Task: estimate the HSE result for CuHg2AlS4 in I-42m.
Answer: calculated smallest valence-to-conduction band separation at the same k-point 1.48 eV, density 5.83 g/cm³ and energy above the convex hull of competing phases 19 meV atom⁻¹

Task: estimate the r2SCAN+D4 result for 1T-TiSe2 in P-3m1.
Answer: net magnetic moment μ 0.00 μ_B/atom

Task: estimate the r²SCAN result for SrLa₂Mn₆Ge₆ in I4/mmm, No. 139.
Answer: net magnetic moment μ 0.00 μ_B/atom

Q: What does HSE give for LiGe2N3 in Cmc21 (temperature: 300)?
A: The lattice thermal conductivity along the most conductive direction at 300 K from the Boltzmann transport equation with HSE06 is 56.73 W m⁻¹ K⁻¹, the directionally averaged lattice thermal conductivity κL of the isotopically pure crystal at 300 K from the HSE06 phonon BTE is 53.75 W m⁻¹ K⁻¹, the HSE06-BTE ratio of four-phonon to total scattering for heat-conducting modes at T = 300 K is 3.0 %, the phonon mean-free-path at a normalised accumulated thermal conductivity of 0.5 at 300 K (Peierls–Boltzmann equation, HSE06) is 170.2 nm, the lattice contribution to the a-axis thermal conductivity at 300 K (HSE06 + BTE) is 37.63 W m⁻¹ K⁻¹ and the lattice thermal conductivity along the b axis at 300 K from the Boltzmann transport equation with HSE06 is 50.07 W m⁻¹ K⁻¹.

Q: What does r2SCAN+rVV10 give for Rb2TcCl6 in Fm-3m?
A: The highest magnetic moment on any atom is 2.06 μ_B, the saturation magnetization is 0.00 T and the magnetic energy difference ΔE = E_other − EFM (lowest-energy other order) is -10 meV per magnetic atom.

Task: estimate the r²SCAN result for a Sc₃Al₅O₁₂(100) slab in Ia3̄d, No. 230.
Answer: surface formation energy 1.74 J m⁻²

Q: What does PBEsol, with HSE06's band energies give for PtSnS in P2₁3, No. 198?
A: The relative contribution of acoustic modes to the resistivity of holes, to the nearest 5% is 5 %, the hole transport relaxation time τh is 65 fs, the mobility of holes along the most favourable axis, computed using full matrix elements is 320 cm²/(V s), the absolute value of the Seebeck coefficient S at p = 10¹⁸ cm⁻³ (p-type, same model) is 480 uV/K, the density of states effective mass m*d of holes from HSE06 bands is 1.25 mₑ and the weighted hole mobility μ(m*_DOS/me)^(3/2) is 450 cm²/(V s).

Q: What does G0W0 from r2SCAN give for WMo₃ in Fm3̄m, No. 225?
A: The G0W0 electron lifetime at 2 eV is 12.3 fs, the G0W0 electron inelastic mean free path at 2 eV is 6.1 nm, the G0W0 electron inelastic mean free path at 5 eV is 1.6 nm, the inelastic lifetime τ of 2 eV holes in the G0W0 approximation is 14.5 fs and the inelastic mean free path (IMFP) of 2 eV holes from G₀W₀ is 7.5 nm.